Compound  Symmetry  Method  Remark  ΔE_f [eV atom⁻¹]
tetragonal MgAgSb (magnesium silver antimonide)  I-4c2, No. 120  mBEEF  doubtful: it includes the strain energy of another functional's geometry  -0.29
Sb2ScAlO6  R3m  HSE06  -  -2.30
hexagonal PdYZn  P-62m, No. 189  r²SCAN  -  -0.77
La2HfZrPt2  Ibam  r²SCAN  -  -0.92
orthorhombic AlLaLu2O6  Pmn21, No. 31  mBEEF  doubtful: it includes the strain energy of another functional's geometry  -3.48
tetragonal Ga2S4Sb  I4/m, No. 87  r²SCAN  -  -0.52
triclinic InSe3Sn  P-1, No. 2  LDA  doubtful: it includes the strain energy of another functional's geometry  -0.38
orthorhombic Ca4MgS4Te  Immm, No. 71  mBEEF  -  -2.04